{"formula": "MoHfSi", "sg": "Pnma", "xc": "PBEsol", "lattice parameter a [angstrom]": 6.909, "b lattice parameter [angstrom]": 3.461, "lattice constant c [angstrom]": 8.140, "mass density [g/cm^3]": 10.32, "mean nearest-neighbor separation [angstrom]": 2.569, "smallest interatomic separation [angstrom]": 2.497}